Fe₃Pd₃CoMn in Pmm2, No. 25 by DFT-PBEsol -> D(E) averaged from about 0.2 eV below to about 0.2 eV above EF 0.918 states/eV per atom, degree of spin polarisation around EF -65.60 %, maximum local spin moment 3.605 μB
HgPbSSe in R3m, No. 160 by DFT-PBE (remark: without LO-TO splitting) -> highest-frequency Γ mode without LO–TO splitting 180 cm^-1